Simulation summary

| Formula | Space group | Case | lab value | Functional | Theoretical E$_{gap}$ [eV] |
|---|---|---|---|---|---|
| NaLiAs$_{2}$F$_{12}$ | R-3m, rhombohedral | - | - | PBE0@PBE | 8.08 |
| half-Heusler TiCoSb | - | biaxially strained by -3% in the (111) plane | - | GW (G0W0@PBEsol) | 1.37 |
| orthorhombic tridymite (SiO2) | C2221 | - | SiO2 (hexagonal, P3121): band gap 8.9 eV (direct) | r²SCAN | 6.14 |
| ilmenite-type LiNbO$_{3}$ | R-3, rhombohedral | - | LiNbO3 (R3c): optical gap 3.72 eV (single crystal, undoped) | HSE06@PBE | 5.89 |